Simulation summary

TiMoAl2 (Imm2), (100) surface, 12.2 Å film
functional: r2SCAN+SOC
surface energy per unit area: 2.2 J m-2

wurtzite ZnTe (P63mc), P_Te center, 1 in 18
functional: r²SCAN
unit cell dimension a: 4.280 Å
c lattice constant: 7.055 Å
mean dopant-site bond length (CN = 4): 2.326 Å
ΔV_atom/V_atom: -2.152 %

ScSb5Se3Te6 (Cm)
functional: r²SCAN
remark: doubtful: it includes the strain energy of another functional's geometry
formation energy per atom: -0.4 eV atom⁻¹

Nb4Pt (Fmmm)
functional: WC
remark: doubtful: it includes the strain energy of another functional's geometry
formation energy per atom: -0.2 eV atom⁻¹

Cd2SSe (100) (Pmmn), 3.9 Å film
functional: HSE06
electron affinity χ: 4.0 eV

Pb5Se4Te (I4/mmm), V_Pb^× center (next to 2 Se and 4 Te), 30-atom cell
functional: HSE06
calculated widest gap in the density of states around E_F: 0.802 eV
calculated energy of the lowest unoccupied state relative to the highest occupied state: 0.000 eV

Sc2Hf2Zr (10-11) (R-3m), 8.2 Å film
functional: MACE-MPA-0 (machine-learned potential)
surface energy per unit area: 1.5 J m-2

Li7Mg5Ni4Ag2 (Cm)
functional: HSE06
remark: doubtful: it includes the strain energy of another functional's geometry
mixing enthalpy with respect to P-3m1 Mg6Ni2Ag and P-3m1 Li6Ni2Ag: -18.94 meV/atom

RbAlS2 (Ama2)
functional: GGA-PBEsol
calculated widest gap in the density of states around E_F: 3.200 eV
calculated energy of the lowest unoccupied state relative to the highest occupied state: 3.200 eV

Cs3F2Cl (P-3m1)
functional: GGA-PBEsol
cell volume per atom: 30 A^3/atom

Mg3Ir2PtIn3 (P-62m), N_i^× center, 27-atom cell, from the pure elements
functional: r²SCAN
ΔE_f: 1.1 eV

rhombohedral BaTiO3, Cu_Ti center, 1 in 9
functional: r²SCAN
unit cell dimension a: 5.669 Å
c lattice constant: 6.966 Å
mean dopant-site bond length (CN = 6): 2.055 Å
ΔV_atom/V_atom: -0.781 %

δ′-Ti2N, Al_Ti center, 1 in 20
functional: r²SCAN
DOS near E_F (about ±0.4 eV): 0.457 states/eV per atom

Ge3SiC (Cm), N_C center (next to 3 Ge and 1 Si), 1 in 6
functional: BLYP
DOS near E_F (about ±0.4 eV): 0.107 states/eV per atom

Ba2CoSi2O7 (C2/c), neutral H interstitial, 24-atom cell
functional: PBEsol+SOC
total spin moment m_s of the cell: 4.994 μ_B
largest local magnetic moment (spin contribution): 2.492 μ_B
highest atom-resolved orbital moment m_L in absolute value: 0.192 μ_B

Mg2PtGaO6 (R3), neutral Pt vacancy, 40-atom cell, from the pure elements
functional: r²SCAN
ΔE_f: 7.5 eV

MnPd5 (C2/m)
functional: HSE06
remark: not the ground state
formation energy per atom: -0.4 eV atom⁻¹

SrMgZn2Si2 (P-3m1)
functional: MACE-MPA-0 (machine-learned potential)
cell volume per atom: 20 A^3/atom

RbMnCl3 (P4/mbm)
functional: r2SCAN+rVV10
remark: not the ground state; doubtful: it includes the strain energy of another functional's geometry
formation energy per atom: -2.0 eV atom⁻¹
measured: RbMnCl3 (hexagonal, hexagonal BaTiO3 type, P63/mmc): formation enthalpy = -224.7 kcal/mol (298 K, solution calorimetry)

Hf2Au3 (I4/mmm)
functional: PET-OMat-S (machine-learned potential)
remark: without LO-TO splitting
maximum zone-center phonon frequency (no LO-TO splitting): 130 cm-1

BaPtBi (11-20) (P63/mmc), 7.0 Å film
functional: PET-MAD-S 1.6 (machine-learned potential)
surface energy per unit area: 0.7 J m-2

RbAuSe (100) (Cmcm), 13.5 Å film
functional: HISS
electron affinity χ: 2.2 eV

Y2PdCuAl4 (Amm2)
functional: PET-OMAD-S (machine-learned potential)
formation energy per atom: -0.6 eV atom⁻¹

Au5Ag6In3 (P3m1), Sn_In center (site 3 of 3), 16.7% Sn
functional: optPBE-vdW
DOS near E_F (about ±0.4 eV): 0.299 states/eV per atom